Formula, Case, Functional, Remark, Result
ScF3(100) at its fivefold site, "ligand transfer F* + TiCl4 → Cl* + TiFCl3, which hands Cl to a top Sc atom (originally bonded to 5 F), 1.62 nm² cell", r²SCAN+rVV10, -, zero-point correction to the activation barrier (from the adsorbed state) -0.01 eV; zero-point correction to the transition-state energy (relative to the separated reactants) 0.02 eV; zero-point correction to the adsorption energy before reaction 0.04 eV; zero-point correction to the reaction energy (from the separated reactants to the separated products) 0.01 eV
"hydroxylated m-HfO2(-111) with 2.3 terminal OH, 2.3 bridging OH and 2.3 H2O per nm²", "reaction O-H* + HfCl4 → O-HfCl3* + HCl (first ligand exchange), 1.31 nm² surface cell", r²SCAN+rVV10, other bonds change too; the saddle covers only part of the step; the saddle may be that of another motion, zero-point correction to the activation barrier (from the adsorbed state) 0.01 eV; zero-point correction to the transition-state energy (relative to the separated reactants) 0.03 eV
unpassivated Nb(110) surface, "reaction AlMe3 → AlMe2* + Me* (dissociative adsorption), surface cell area 1.23 nm²", r²SCAN+rVV10, -, zero-point correction to the activation barrier (from the adsorbed state) -0.02 eV; zero-point correction to the transition-state energy (relative to the separated reactants) -0.16 eV; zero-point correction to the adsorption energy before reaction -0.13 eV; zero-point correction to the reaction energy (from the separated reactants to the product) -0.09 eV
"Si0.5Ge0.5(100)-(2×1), with one Cl on each dimer atom", "etch step (*Ge)GeCl3 + HCl(g) → *GeH + GeCl4(g) (HCl breaking the last Ge-Ge back bond; once the site has reacted with 2 Cl2), at the Ge that starts bonded to Cl at 2.17, Cl at 2.17, Cl at 2.18 and Ge at 2.57 Å, whose 2.57 Å bond breaks, 1.22 nm² cell", r²SCAN+rVV10, includes the strain of a crowded layer; one random arrangement of the alloy, zero-point correction to the activation barrier (from the adsorbed state) -0.05 eV; zero-point correction to the transition-state energy (relative to the separated reactants) -0.03 eV; zero-point correction to the adsorption energy before reaction 0.02 eV
amorphous InGaZnO4 with 6.9 OH per nm², "reaction OH* + MeOH → OMe* + H2O (surface group's replacement), 1.16 nm² cell", r²SCAN+rVV10, one patch of a glass that a learned potential made, zero-point correction to the activation barrier (from the adsorbed state) -0.04 eV; zero-point correction to the transition-state energy (relative to the separated reactants) 0.02 eV; zero-point correction to the adsorption energy before reaction 0.06 eV; zero-point correction to the reaction energy (from the separated reactants to the separated products) -0.05 eV
"hydroxylated α-Al2O3(0001), with 15.3 bridging OH per nm²", "reaction O-H* + Y(MeCp)3 → O-Y(MeCp)2* + MeCpH (first ligand exchange), 1.37 nm² surface cell", r²SCAN+rVV10, -, zero-point correction to the activation barrier (from the adsorbed state) -0.17 eV; zero-point correction to the transition-state energy (relative to the separated reactants) -0.20 eV; zero-point correction to the reaction energy (from the separated reactants to the separated products) -0.06 eV
"Ge(100)-(2×1), with one SH and one H on each dimer, and every SH on the same side of the row", "etch step (*Ge)2(*GeH)Ge(SH) + HBr(g) → (*Ge)2GeBr(SH) + *GeH2 (HBr breaking the Ge-Ge dimer bond), at a site where one Ge atom starts bonded to S at 2.26, Ge at 2.45, Ge at 2.46, Ge at 2.50 Å, 1.28 nm² cell", r²SCAN+rVV10, -, zero-point correction to the activation barrier (from the adsorbed state) -0.07 eV; zero-point correction to the transition-state energy (relative to the separated reactants) -0.03 eV; zero-point correction to the adsorption energy before reaction 0.04 eV; zero-point correction to the reaction energy (from the separated reactants to the product) 0.06 eV
clean InAs(001)-(2×4)β2, "reaction Ga(C2H5)3(g) → Ga(C2H5)2* + C2H5* (dissociative adsorption; Ga(C2H5)2 goes to the As atom and C2H5 to the In atom) at a threefold atom at the trench's edge and the dimer atom that it bears (bare In and bare As), surface cell area 2.96 nm²", r²SCAN+rVV10, -, zero-point correction to the activation barrier (from the adsorbed state) 0.00 eV; zero-point correction to the transition-state energy (relative to the separated reactants) 0.01 eV; zero-point correction to the adsorption energy before reaction 0.01 eV; zero-point correction to the reaction energy (from the separated reactants to the product) 0.02 eV
adsorbate-free hexagonal La2O3(0001) surface, "ligand transfer O* + Hacac → O-H* + acac*, which hands acac to a top La atom (originally bonded to 6 O), surface unit cell of 1.20 nm²", r²SCAN+rVV10, -, zero-point correction to the activation barrier (from the adsorbed state) -0.03 eV; zero-point correction to the transition-state energy (relative to the separated reactants) -0.02 eV; zero-point correction to the adsorption energy before reaction 0.01 eV; zero-point correction to the reaction energy (from the separated reactants to the product) 0.01 eV
(101) face of α-cristobalite (SiO2) bearing 4.9 single silanols (≡Si–OH) per square nanometre, "reaction O-NbF4* + H2O → O-NbF3(OH)* + HF (co-reactant's ligand exchange; following O-H* + NbF5 → O-NbF4* + HF; the grafted Nb is bonded to one O and one OH of the surface), 1.63 nm² surface cell", r²SCAN+rVV10, -, zero-point correction to the activation barrier (from the adsorbed state) -0.04 eV; zero-point correction to the transition-state energy (relative to the separated reactants) 0.04 eV; zero-point correction to the adsorption energy before reaction 0.08 eV; zero-point correction to the reaction energy (from the separated reactants to the separated products) -0.02 eV
otherwise clean InSb(110) surface, "reaction H2(g) + Cl* → H* + HCl(g) (exchange with a surface group; the molecule's H atom bonds to the surface group's Cl atom, and the rest of the molecule stays on the surface) at a surface In atom, neighbouring Sb capped by H, 1.80 nm² simulation cell", r²SCAN+rVV10, -, zero-point correction to the activation barrier (from the adsorbed state) 0.01 eV; zero-point correction to the transition-state energy (relative to the separated reactants) 0.08 eV; zero-point correction to the adsorption energy before reaction 0.06 eV; zero-point correction to the reaction energy (from the separated reactants to the separated products) 0.04 eV
GaP(001)-(2×4) with mixed dimers and no other adsorbates, "reaction H2(g) + Cl* → H* + HCl(g) (exchange with a surface group; the molecule's H atom bonds to the surface group's Cl atom, and the rest of the molecule stays on the surface) at a surface Ga atom, adsorbate on an adjacent P: H, cell area: 2.36 nm²", r²SCAN+rVV10, -, zero-point correction to the activation barrier (from the adsorbed state) 0.05 eV; zero-point correction to the transition-state energy (relative to the separated reactants) 0.09 eV; zero-point correction to the adsorption energy before reaction 0.04 eV; zero-point correction to the reaction energy (from the separated reactants to the separated products) 0.07 eV